{"formula": "3R-gallium selenide", "case": "sheet, 2-layer slab", "xc": "LDA", "energy of cleavage [J m-2]": 0.15}
{"formula": "2H-SiC", "sg": "P63mc", "case": "(10-10) surface, 10.7 Å film, hydrogen-capped", "xc": "optB88-vdW", "remark": "doubtful: it includes the strain energy of another functional's geometry", "excess energy per unit surface area vs. the bulk and free H2 molecules [J m-2]": 0.090}
{"formula": "ordered Ge1.5Si1.5N4", "sg": "No. 6", "xc": "PBE", "a-axis length [angstrom]": 7.872, "unit-cell edge length b [angstrom]": 3.017, "c-axis lattice parameter [angstrom]": 7.900}
{"formula": "TiCoCa3O6", "sg": "No. 167", "xc": "PBEsol", "net magnetic moment μ [μB/atom]": 0.27}
{"formula": "Cu5AgI6", "sg": "No. 6", "case": "Te_I defect (site 1 of 6), doped with 16.7% tellurium", "xc": "PBE", "a-axis length [angstrom]": 7.571, "unit-cell edge length b [angstrom]": 4.294, "c-axis lattice parameter [angstrom]": 10.80, "mean distance between the dopant and its 4 nearest neighbours [angstrom]": 2.565, "lattice volume change on a per-atom basis [%]": -1.538}
{"formula": "MoN", "sg": "P63/mmc", "case": "neutral Mo vacancy (site 1 of 2), 32-atom cell, Mo-rich", "xc": "PBEsol", "ΔE_f [eV]": 1.51}
{"formula": "PdTa2S6", "sg": "No. 12", "case": "sheet, number of layers: 1", "xc": "PET-OMat-S (machine-learned potential)", "remark": "doubtful: it includes the strain energy of another functional's geometry", "formation energy [eV/atom]": -0.86}
{"formula": "bcc lithium", "experimental value": "bulk modulus 12 GPa (bcc)", "xc": "LDA", "bulk modulus B [GPa]": 15}
{"formula": "MoTaTe4", "sg": "No. 187", "case": "Ta_Mo (q = 0) defect, 24-atom simulation cell", "xc": "r²SCAN", "remark": "doubtful", "density of states within about 0.4 eV of the Fermi energy [states/eV per atom]": 0.556}
{"formula": "AlGaAsP", "sg": "No. 24", "xc": "HSE06+D4", "calculated VBM–CBM gap [eV]": 2.14}
{"formula": "Ga6Te3SeS2", "case": "V_S (q = 0) defect in a sheet, pure-element reservoirs, 36-atom supercell", "xc": "PBEsol", "ΔE_f [eV]": 3.24}
{"formula": "Pb3STe2", "sg": "No. 164", "xc": "PET-MAD-S 1.6 (machine-learned potential)", "V/N [Å³ per atom]": 32.1}